Computed values

Task: estimate the HSE06 hybrid DFT result for the Sc-Sc pair (Sc_{Hf}–Sc_{Hf}) in monoclinic hafnium dioxide (P2₁/c) (ground-state structure at each charge state q) (remark: not checked against measurements).
Answer: change in formation energy at a hydrostatic volume change of -1.5% (charge 0) 3 meV, change in formation energy at a hydrostatic volume change of +1.5% (charge 0) 11 meV, change in formation energy at -2% biaxial strain in the (001) plane (charge 0) 30 meV, change in formation energy at +2% biaxial strain in the (001) plane (charge 0) -76 meV, change in formation energy at -1% strain under uniaxial stress along [100] (charge 0) 28 meV and change in formation energy at +1% strain under uniaxial stress along [100] (charge 0) -27 meV

Q: What does r2SCAN on r2SCAN+rVV10 geometries give for an S atom (in ClHSSb; bonded to H and Sb; accepting an H bond from O) of the adsorbed product of the step O-SbCl2* + H2S → O-SbCl(SH)* + HCl (earlier: SbCl3 binds at O-H and loses Cl as HCl) on OH-terminated α-cristobalite SiO₂(101) bearing 4.9 single Si–OH groups per square nanometer (coverage = 0.61/nm2) (remark: the product may have lower forms; less sure, as electrons probably drifted into a level that the hole pulls down)?
A: The Bader charge of S (with the core hole, counting its charge) is -0.24 e and the adsorbate's gain of Bader electrons with the core hole (which overstates the charge transfer) is 0.16.